Computed values

formula, case, method, remark, stable charge with the Fermi level at the VBM of amorphous ZrO2 [e], stable charge with the Fermi level at the CBM of amorphous ZrO2 [e]
an O vacancy with added 2 H near the interface of amorphous ZrO2 on amorphous Al2O3, 0.1 Å into the amorphous Al2O3 from interface 1, TASK, one site in one model; shallow levels aren't counted; the passivant doesn't stay bonded at the defect; the defect moves or rebonds away from this site; its depth differs with its charge, 4, 0.00